DFT results

Formula	Case	Method	Shortest O-W bond length between adsorbate and surface [angstrom]
acetylacetone (enol) adsorbed on W(110), with half a layer of O in threefold hollows (2×1)	coverage 0.88 per nm², intact	rev-vdW-DF2	2.10